Computed values

Q: What does mBEEF give for tetragonal Mn8Co10NiPd (No. 139)?
A: The magnetic moment per atom is 1.87 μB per atom.

Task: estimate the r2SCAN result for tetragonal Ta5VPt2 (No. 115) (magnetic moments reversed on every other (100) plane).
Answer: magnetic moment per atom 0.00 μB per atom

Task: estimate the PBEsol result for hexagonal VPd3 (No. 194).
Answer: magnetic moment per atom 0.00 μB per atom

Task: estimate the MS1 result for cubic Fe13Ge3 (No. 221) (under uniaxial strain of +3% in the [111] direction).
Answer: magnetic moment per atom 1.76 μB per atom

Q: What does r2SCAN give for tetragonal Ir3Co4Rh (No. 99) (at 1.5 gigapascals)?
A: The magnetic moment per atom is 1.13 μB per atom.

Task: estimate the r2SCAN result for Co2PdPtNi8 (C2/m).
Answer: magnetic moment per atom 0.90 μB per atom

Task: estimate the PBEsol result for trigonal RbCoBiCl6 (No. 149) (magnetic moments reversed on every other (10-11) plane).
Answer: magnetic moment per atom 0.00 μB per atom

Q: What does PBEsol+U give for rutile VO2 (No. 136) (under +4.5% shear between [001] and [100])?
A: The magnetic moment per atom is 0.33 μB per atom.

Task: estimate the PBEsol+SOC result for triclinic CrPt4 (No. 2).
Answer: magnetic moment per atom 0.00 μB per atom

Task: estimate the r2SCAN+D3(BJ) result for orthorhombic VOH3 (No. 39).
Answer: magnetic moment per atom 0.40 μB per atom

Task: estimate the PBEsol+SOC result for trigonal V2SnO6 (No. 162) (magnetic moments reversed on every other (0001) plane).
Answer: magnetic moment per atom 0.00 μB per atom

Q: What does r2SCAN give for tetragonal Pt4Mn3Fe (No. 139) (remark: not the ground state)?
A: The magnetic moment per atom is 2.16 μB per atom.